Calculated properties

[r2SCAN+rVV10] SbB2CO6 (space group P1): density = 3.41 g cm⁻³, energy above the lowest-energy combination of other phases = 70 meV/atom, E_coh = 5.93 eV per atom, N(EF) = 0.04 per eV per atom
[r2SCAN+U] TiNb₂O₅ (space group R-3, No. 148) (remark: the magnetic order is undecided): max. atomic moment = 0.14 μ_B
[r2SCAN meta-GGA] Zn₂Co₃MoS₈ (space group P-43m, No. 215): formation enthalpy = -0.70 eV per atom
[r2SCAN meta-GGA] ZrTi₂Nb (space group P2₁/m, No. 11): formation enthalpy = 0.03 eV per atom
[r2SCAN+rVV10] C19N (space group P-1), (121) surface (remark: may be polar): surface energy σ = 3.98 J/m²
[r2SCAN meta-GGA] Y₂PtGe (space group Amm2, No. 38): density = 8.16 g cm⁻³, energy above the lowest-energy combination of other phases = 15 meV/atom, E_coh = 5.63 eV per atom, N(EF) = 0.42 per eV per atom
[r2SCAN+rVV10] Ag4PtSe3 (space group P3): mean atomic volume = 20.3 Å3/atom
[r2SCAN+U] ScCrF5 (space group Imma) (remark: the magnetic order is undecided): net magnetization = 0.57 Bohr magnetons per atom
[r2SCAN+rVV10] GaTiSbO6 (space group Fdd2): formation enthalpy = -2.38 eV per atom
[r2SCAN meta-GGA] MgHfMn₂ (space group P1, No. 1) (remark: the magnetic order is undecided): max. atomic moment = 3.60 μ_B, Js = 0.03 T, abs(P(EF)) = 5 %, energy of the lowest non-ferromagnetic order relative to the ferromagnetic state = -133 meV per magnetic atom
[RPBE] Os3CuAl6 (space group P4/mmm), compare: mixture: RPBE band gap = 0.00 eV
[r2SCAN meta-GGA] Nb5Fe3 (space group R-3m): mean atomic volume = 15.7 Å3/atom
[r2SCAN meta-GGA] Pd₅Se₈ (space group F-43m, No. 216): formation enthalpy = -0.30 eV per atom
[an optimally tuned hybrid (PBE-based)] RbPO3 (space group P212121): optimally tuned short-range exact-exchange fraction = 37.3 %, spread Ω of the Wannier function used in the optimal tuning = 1.24 Å²
[r2SCAN meta-GGA] TiTa₂WReB₄C₃ (space group P3m1, No. 156): net magnetization = 0.00 Bohr magnetons per atom
[r2SCAN+rVV10] Zr2OSe3 (space group R-3m): net magnetization = 0.00 Bohr magnetons per atom
[r2SCAN meta-GGA] LaPa3O4 (space group Pm-3m): mean atomic volume = 15.3 Å3/atom
[r2SCAN meta-GGA] ZrCoPd₂ (space group P4/mmm, No. 123) (remark: the magnetic order is undecided): max. atomic moment = 1.73 μ_B, Js = 0.16 T, abs(P(EF)) = 76 %, energy of the lowest non-ferromagnetic order relative to the ferromagnetic state = 0.0 meV per magnetic atom
[r2SCAN meta-GGA] ScGa3O6 (space group P2/m): mean atomic volume = 11.1 Å3/atom
[r2SCAN+rVV10] CuCoIn₂Se₅ (space group Cmcm, No. 63): density = 6.40 g cm⁻³, energy above the lowest-energy combination of other phases = 166 meV/atom, E_coh = 3.47 eV per atom, N(EF) = 0.17 per eV per atom
[HSEsol] Li₂HgS₂ (space group P-4m2, No. 115): theoretical smallest valence-to-conduction band separation at the same k-point = 1.96 eV, density = 4.85 g cm⁻³, energy above the lowest-energy combination of other phases = 33 meV/atom
[DFT (PBEsol)] CrAl₁₅C₁₂ (space group R3m, No. 160) (remark: the magnetic order is undecided): net magnetization = 0.10 Bohr magnetons per atom
[r2SCAN meta-GGA] MgCu (space group Pm-3m, No. 221): net magnetization = 0.00 Bohr magnetons per atom
[r2SCAN meta-GGA] Hf₈N₇ (space group P-3m1, No. 164): bulk modulus B0 = 250 GPa